At the ωB97M-V//ωB97X-D3(BJ) level, the gas-phase dissociative ionization e⁻ + InMe2(NH2) → InMe(NH2) + CH3⁺ + 2 e⁻ (remark: not checked against measurements) shows a thermochemical reaction threshold ΔE(0 K) of 12.51 eV.

At the PBE0-D3(BJ)//ωB97X-D3(BJ) level, the gas-phase ion-pair formation e⁻ + S(O)H2 → H2S⁺ + O⁻ + e⁻ (remark: not checked against measurements) shows a thermochemical reaction threshold ΔE(0 K) of 11.73 eV.

At the r2SCAN-D4//ωB97X-D3(BJ) level, the gas-phase ion-pair formation e⁻ + 2-C4F8 → CF3CFCF⁺ (rearranged) + CF3⁻ + e⁻ (parent molecule: (E)-octafluoro-2-butene) (remark: not checked against measurements) shows a thermochemical reaction threshold ΔE(0 K) of 9.87 eV.

At the B2GP-PLYP-D3(BJ)//ωB97X-D3(BJ) level, the gas-phase dissociative electron attachment e⁻ + InMe(OiPr) → In(OiPr)⁻ + CH3 (remark: not checked against measurements) shows a thermochemical reaction threshold ΔE(0 K) of 0.39 eV.

According to PBE0-D3(BJ)//ωB97X-D3(BJ), the gas-phase dissociative ionization e⁻ + Zr(OMe)4(NH3) → Zr(OMe)3(NH3) + OCH3⁺ (rearranged) + 2 e⁻ (remark: not checked against measurements) has a thermochemical reaction threshold ΔE(0 K) of 11.97 eV.

At the ωB97M-V//ωB97X-D3(BJ) level, the WCl4(OH2) + Cl⁺ + 2e⁻ channel in the electron ionization of gas-phase WCl5(OH2) (remark: not checked against measurements) shows a thermochemical reaction threshold ΔE(0 K) of 15.53 eV.

According to PBE0-D3(BJ)//ωB97X-D3(BJ), GaH3⁻ formation through loss of neutral CO in DEA to gaseous GaH3(CO) (remark: not checked against measurements) has a thermochemical reaction threshold ΔE(0 K) of 0.01 eV.

At the CCSD(T)//ωB97X-D3(BJ) level, dissociative electron attachment to gas-phase CCl2BrI yielding CClBrI⁻ + Cl (remark: not checked against measurements) shows a thermochemical reaction threshold ΔE(0 K) of 0.53 eV.